According to GGA-PBE, a neutral Ca vacancy in Sr2CaO3 (space group P-3m1) (under -2.4% of biaxial strain in the (0001) plane ({111} on the underlying cubic axes), 24-atom cell, from the pure elements) has a defect formation energy of 8.12 eV.